DFT results

Within r²SCAN+U, Ca2MnNbO6 in P-1, No. 2 is found to have a net spin moment of 0.00 Bohr magnetons per atom.
ordered Cd0.5Zn0.5Te0.25Se0.75(101) surface in C2, No. 5 was studied in r2SCAN, where its surface energy per unit area equals 0.35 J m⁻².
Sc6CoCu5 in Immm, No. 71 was studied in r²SCAN+rVV10, where its volume per atom equals 16.6 Å^3/atom.
CuPtPS2 in Cmc21 was studied in r2SCAN, where its K0 equals 129 GPa.
Within r2SCAN, MgInCrO4 in Imma is found to have a ΔHf of -2.34 eV per atom.
Within r²SCAN+rVV10, barium thiosilicate(011) surface in P21/m, No. 11 is found to have a surface energy per unit area of 0.45 J m⁻².
Within r²SCAN+U+rVV10, Mn2As3O6Cl in P2/c, No. 13 is found to have a net spin moment of 0.00 Bohr magnetons per atom.
Within r²SCAN+rVV10, Sr2Mg5Ag5 in Pmmm, No. 47 is found to have an elongation of the Wulff polyhedron of 1.11, a flatness of the Wulff construction of 1.01, a mean specific surface energy of the Wulff polyhedron of 0.90 J m⁻², a 5 nm particle formation energy of -0.021 eV per atom and a sphericity of the Wulff shape of 0.96.
Within r2SCAN, Ba2ZrSnO6(210) surface in Fm-3m, No. 225 is found to have a surface energy per unit area of 1.46 J m⁻².
Within an optimally tuned hybrid with spin-orbit coupling, ZnInAsTe in R3m, No. 160 is found to have a calculated energy gap of 0.88 eV.
Within r2SCAN, AcNiAl in P213, No. 198 is found to have a shear modulus of 26 GPa and a Young's modulus of elasticity of 70 GPa.
Within r2SCAN, Sm2Ir2Cd(011) surface in Immm, No. 71 is found to have a work function of 3.66 eV.
Within r²SCAN+rVV10, Sr3Ir in R-3, No. 148 is found to have a sliding barrier ΔE_slide of 2.62 meV/Å^2 and a sliding barrier ΔE_slide (larger value if there are two inequivalent gaps) of 2.62 meV/Å^2.
Within r2SCAN, KSrBiHfO6 in F-43m, No. 216 is found to have an ε∞ (r2SCAN) of 4.43.
Within r2SCAN, BiGa32Al15O72 in P3, No. 143 is found to have a net spin moment of 0.00 Bohr magnetons per atom.
A neutral Al vacancy in Al4GeC4 in P63mc (Al-rich) was studied in r2SCAN, where its E_f equals 3.59 eV.
Within r2SCAN, Zn16Si7CO32(011) surface in Cm, No. 8 is found to have a surface energy per unit area of 0.82 J m⁻².
Within PBEsol, CeAu2In in Fm-3m is found to have a ΔHf of -0.61 eV per atom.
Ga8As7N in F-43m, No. 216 was studied in r2SCAN, where its density equals 5.39 g/cm³, its decomposition energy (negative if stable) equals 135 meV per atom, its cohesive energy Ec equals 3.32 eV per atom and its DOS at EF equals 0.06 per eV per atom.
Within r²SCAN, against HSE06's band edges, gallium-site titanium in ordered Ga0.5Al0.5Sb in R3m, No. 160 is found to have a donor depth below Ec of 0.70 eV, an energy of the defect's acceptor level (E_VBM = 0) of 0.76 eV and a deepest defect energy level (above the VBM or below the CBM, whichever is closer) of 0.29 eV.
Ir2MnGa(211) surface in Fm-3m, No. 225 was studied in r2SCAN, where its surface energy per unit area equals 2.24 J m⁻².
Within r2SCAN, GdTl3 in Pm-3m, No. 221 is found to have a mean energy for a set of vacant lattice sites of 0.76 eV.
Ag2GeTeS2 in Imm2, No. 44 was studied in r2SCAN, where its density equals 5.26 g/cm³, its decomposition energy (negative if stable) equals 25 meV per atom and its cohesive energy Ec equals 3.19 eV per atom.
Within HSE06, TlIn2GaTe4 in I222, No. 23 is found to have a calculated smallest direct band-gap energy Eg,dir of 0.55 eV and a calculated band gap including spin-orbit coupling of 0.42 eV.
Within r²SCAN+rVV10, without spin-orbit coupling, averaged at 300 K, over all directions, 2H-CdI2 in P-3m1 is found to have an average effective mass of holes of 0.91 m_e.
Mg3Te2Se in Cc, No. 9 was studied in r2SCAN, where its density equals 3.62 g/cm³, its decomposition energy (negative if stable) equals 13 meV per atom and its cohesive energy Ec equals 3.22 eV per atom.
Within r2SCAN, DyRh2P2 in P4/nmm, No. 129 (remark: 4f levels left out) is found to have a calculated energy gap of 0.00 eV.
Cu2ZrTe3 in C2/m, No. 12 was studied in r²SCAN+rVV10, for its lowest face, where its surface formation energy per unit area equals 0.33 J m⁻² and its surface IP equals 4.72 eV.
Within r²SCAN+rVV10, against HSE06's band edges, cadmium-site copper in ordered Mg0.25Cd0.75S in P-43m, No. 215 is found to have a donor depth below Ec of 2.37 eV, an energy of the defect's acceptor level (E_VBM = 0) of 1.38 eV, a deepest defect energy level (above the VBM or below the CBM, whichever is closer) of 1.32 eV, a defect emission peak energy of 1.14 eV and a classical barrier for nonradiative carrier capture of 1.35 eV.
Within r2SCAN, vanadium(100) surface in Pm-3n, No. 223 (remark: on (100)) is found to have an activation barrier Ea for H2O(ads) dissociation calculated with the r2SCAN functional of 0.23 eV, a TS energy for H2O bond scission calculated with the r2SCAN meta-GGA of -0.795 eV and a r2SCAN dissociative adsorption energy of H2O (adjacent fragments) of -3.21 eV.
Within r2SCAN, KPd2Hg3 in Cmcm is found to have a shear modulus of 15 GPa and a Young's modulus of elasticity of 41 GPa.
Ba2GeP2 in P21/c, No. 14 was studied in r2SCAN, where its ΔHf equals -1.05 eV per atom.